DFT results

orthorhombic Sc$_{2}$S$_{3}$ (Fddd), temperature: 300 by Boltzmann equation in PET-MAD, on a structure that the potential relaxed and DFT didn't => share of the lattice thermal conductivity that is tunnelling between modes at 300 K by the Boltzmann equation in a learned potential 7.07 %, share of the heat-carrying phonons' scattering that is by four-phonon collisions at 300 K by the Boltzmann equation in a learned potential 3.4 %, free path beyond which half of the heat is carried at 300 K by the Boltzmann equation in a learned potential 44.6 nm, lattice thermal conductivity along a at 300 K by the Boltzmann equation in a learned potential 5.95 W/(m K), lattice thermal conductivity along b at 300 K by the Boltzmann equation in a learned potential 4.91 W/(m K), lattice thermal conductivity along c at 300 K by the Boltzmann equation in a learned potential 5.65 W/(m K)
Ni4TaNb3Sb4O24 (P2) by r²SCAN+U => volume 11 Å³/atom
cubic Mg$_{3}$VS$_{4}$ (Pm-3m), temperature: 300 by Boltzmann equation in r²SCAN+rVV10 => mean width of the phonons, as a share of their frequency, at 300 K by the Boltzmann equation in r2SCAN 1.00 %, share of the lattice thermal conductivity that is tunnelling between modes at 300 K by the Boltzmann equation in r2SCAN 2.00 %
monoclinic CuAu$_{2}$O$_{4}$ (P2$_{1}$/c) by r²SCAN+U => bulk modulus 100 GPa
kesterite Cu$_{2}$BeSnSe$_{4}$ by r2SCAN meta-GGA => net magnetic moment 0.0 μB/atom
ScTa3O6 (R-3) by r2SCAN meta-GGA => net magnetic moment 0.0 μB/atom
cubic PbTe$_{2}$ (Pa-3) by HSE06 hybrid DFT (remark: without spin-orbit coupling) => calculated band gap 0.8 eV
monoclinic GeSbTe$_{3}$ (Pc) by strained cells' stresses (r²SCAN+rVV10) => longitudinal modulus, as AMSET was given it 27 GPa
monoclinic Al$_{7}$O$_{3}$(PO$_{4}$)$_{5}$ (C2) by r²SCAN, of the electrons alone, at long wavelengths => birefringence 0.006, refractive index 1.533
orthorhombic MgTe$_{2}$ (Pbca), temperature: 300 by r²SCAN+rVV10 => lattice thermal conductivity along c at 300 K by the Boltzmann equation in r2SCAN 2.87 W/(m K)
CuBS2 (R3c) by AMSET (on r²SCAN's bands) => mobility of electrons in the photodiode 9.8 cm²/(V s), mobility of holes in the photodiode 7.8 cm²/(V s)
(120)-oriented orthorhombic CsB$_{2}$PO$_{6}$ surface (Pna2$_{1}$) by r2SCAN meta-GGA => surface energy 0.5 J/m2